Computed values

PBE gives Ba$_{4}$HfZrTi$_{2}$O$_{12}$ (No. 38) (-2% (100) biaxial strain) a lattice constant a of 8.270 Å, a lattice constant b of 8.099 Å, a lattice constant c of 8.248 Å, a density of 6.653 g/cm³, a mean distance to the nearest neighbour of 2.140 Å and a shortest distance from Zr to its first shell of neighbours of 2.028 Å.